Simulation summary

DFT-PBEsol predicts that Th2As2Se (P-3m1, No. 164) has a lowest optical phonon frequency at Γ (imaginary shown as negative) of 64.44 cm-1. PET-OMAD-S (machine-learned potential) predicts that ordered AlSe0.5S0.5 (R3m, No. 160) has a lowest optical phonon frequency at Γ (imaginary shown as negative) of 67.64 cm-1. DFT (r2SCAN) predicts that HfSnGe2O8 (C2/m, No. 12) has a lowest optical phonon frequency at Γ (imaginary shown as negative) of 93.10 cm-1 and a lattice thermal conductivity (κ_xx + κ_yy + κ_zz)/3 at room temperature with one isotope per element of 18.12 W m-1 K-1. MEAM (force field) predicts that Mn2Fe3 (Fmmm) (at 3 GPa) has a lowest optical phonon frequency at Γ (imaginary shown as negative) of 60.80 cm-1. PET-MAD-S 1.6 (machine-learned potential) predicts that Ag2PtF6 (R-3, No. 148) has a lowest optical phonon frequency at Γ (imaginary shown as negative) of 52.82 cm-1. PET-OMat-S (machine-learned potential) gives ordered Rb0.5Na0.5MgAs (P4mm, No. 99) a lowest optical phonon frequency at Γ (imaginary shown as negative) of 68.50 cm-1, an average lattice thermal conductivity at room temperature of 1.160 W m-1 K-1, a phonon thermal conductivity κ_ph in the plane normal to c at room temperature of 1.560 W m-1 K-1, a c-axis lattice thermal conductivity at room temperature of 0.362 W m-1 K-1 and a lattice thermal conductivity (κ_xx + κ_yy + κ_zz)/3 at room temperature with one isotope per element of 1.173 W m-1 K-1. DFT-PBEsol predicts that InGaBAlP4 (Pm, No. 6) (-2.4% strain applied along the [001] axis) has a lowest optical phonon frequency at Γ (imaginary shown as negative) of 58.10 cm-1. PET-OMAD-S (machine-learned potential) gives Nb (Fddd, No. 70) (biaxial ε_∥ = +1.5%, (010) plane) a lowest optical phonon frequency at Γ (imaginary shown as negative) of 43.23 cm-1. hybrid DFT (HSE06) predicts that Sr2AlNbO6 (I4/m, No. 87) (remark: doubtful) has a lowest optical phonon frequency at Γ (imaginary shown as negative) of 53.93 cm-1. MACE-MPA-0 (machine-learned potential) gives YNi3Ag2 (P6/mmm) a lowest optical phonon frequency at Γ (imaginary shown as negative) of -41.77 cm-1. SevenNet-0 (machine-learned potential) gives K2Ag2ThS4 (C2/m, No. 12) a lowest optical phonon frequency at Γ (imaginary shown as negative) of 50.15 cm-1. DFT-PBEsol predicts that ordered Mg0.2Cd0.8S0.4Se0.6 (Imm2, No. 44) (biaxial ε_∥ = +1.5%, (001) plane) has a lowest optical phonon frequency at Γ (imaginary shown as negative) of 36.40 cm-1. DFT (r2SCAN) predicts that NbPt (Pmma, No. 51) has a lowest optical phonon frequency at Γ (imaginary shown as negative) of 83.17 cm-1. r2SCAN+D3(BJ) gives β-B2O3 a lowest optical phonon frequency at Γ (imaginary shown as negative) of 293.8 cm-1, an ε_∞ (isotropic average) of 2.895 and a long-wavelength index of refraction (isotropic average) of 1.702. As measured, B2O3 (amorphous) has a refractive index of 1.463 (at 589 nm). DFT-PBEsol gives ScAl4As5 (I-4) a lowest optical phonon frequency at Γ (imaginary shown as negative) of 86.94 cm-1, an ε_∞ (isotropic average) of 9.854, a long-wavelength index of refraction (isotropic average) of 3.139 and an optical anisotropy Δn (n_e − n_o) of 0.002. HSE06+D3 gives YHBrI (P6_3mc, No. 186) (2 GPa) a lowest optical phonon frequency at Γ (imaginary shown as negative) of 21.49 cm-1.